DFT results

At the HSE12s level, tetragonal AgK<sub>2</sub>RbO<sub>2</sub> (I4/mmm) shows a volume per atom of 23.2 Å^3/atom.
According to DFT-r2SCAN, trigonal ordered In<sub>0.5</sub>Al<sub>0.5</sub>P<sub>0.5</sub>As<sub>0.5</sub> (P3m1) has a volume per atom of 24.2 Å^3/atom.
According to DFT-HSE06, orthorhombic PdSr<sub>3</sub>As<sub>4</sub> (Immm) has a volume per atom of 27.3 Å^3/atom.
According to DFT (LDA), trigonal Zn<sub>5</sub>MgO<sub>6</sub> (P31m) (remark: doubtful: it includes the strain energy of another functional's geometry) has an enthalpy of formation of -1.94 eV per atom.
At the optPBE-vdW level, tetragonal AgZrHf (I4mm) shows a density of electronic states g(E) within roughly 0.2 eV on either side of the Fermi level of 0.532 states/eV per atom and a Fermi velocity averaged over the Fermi surface of 4.279 10⁵ m/s.
At the DFT-r2SCAN level, tetragonal ordered Sc<sub>0.5</sub>Al<sub>0.5</sub>N (P4/mmm) shows a unit cell dimension a of 3.049 Å, a unit-cell edge length c of 4.324 Å, a crystal density of 4.128 g/cm^3, a mean nearest-neighbour (NN) spacing of 2.156 Å, a shortest N nearest-neighbour distance of 2.156 Å and a distance from N to its farthest first-shell neighbor of 2.162 Å.
According to DSH, orthorhombic magnesium orthovanadate (Cmce) (+1% isotropic strain within the (100) plane) has a theoretical E<sub>gap</sub> of 6.78 eV. As measured, unstrained Mg3V2O8 (Cmce) has an optical gap of 3.85 eV (fundamental absorption boundary, optical absorption).
At the evGW@r2SCAN level, tetragonal Ba<sub>2</sub>OTe (P4/nmm) shows a theoretical E<sub>g</sub>^dir of 3.251 eV. As measured, it has an optical gap of 3.0 eV (approximate value).
At the DFT-HSE06 level, rhombohedral ZrLuPSe (R3m) (in the ScZrPSe lattice) shows a theoretical E<sub>gap</sub> of 0.00 eV.
According to DFT-PBEsol, monoclinic ordered CsSnBr<sub>1.25</sub>Cl<sub>1.75</sub> (Pm) has a mean electronic dielectric constant ε<sub>∞</sub> of 3.993 and an isotropically averaged refractive index n(λ → ∞) of 1.998.
According to DFT-r2SCAN, monoclinic ordered AuGaSe<sub>1.5</sub>Te<sub>0.5</sub> (C2) has an orientationally averaged effective hole mass (harmonic average) of 0.227 m₀.
According to DFT-HSE06, cubic AgPt<sub>7</sub> (Fm-3m) has a lowest ω<sub>opt</sub>(Γ) (< 0 if imaginary) of 86.99 cm-1.